Calculated properties

At the rev-vdW-DF2 level, the reaction Ni(dmap)* → Ni* + dmap* on Al-terminated NiAl(100) (dmap: 1-dimethylamino-2-propoxide) shows a Ni-N distance in the transition state (breaking bond) of 2.76 Å, a magnitude of the transition state's imaginary frequency (rigid slab) of 62 cm-1, a net Bader charge on the adsorbate in the transition state of -2.65 e and a zero-point correction to the forward barrier of -0.06 eV.

According to rev-vdW-DF2, the reaction Ni(tmeda)Cl* → NiCl* + tmeda* on Al-terminated Ni2Al3(10-11) (tmeda: tetramethylethylenediamine) (remark: the saddle is mainly another motion than the bond's breaking) has a Ni-N distance in the transition state (breaking bond) of 3.12 Å, a magnitude of the transition state's imaginary frequency (rigid slab) of 21 cm-1, a net Bader charge on the adsorbate in the transition state of -2.45 e and a zero-point correction to the forward barrier of -0.05 eV.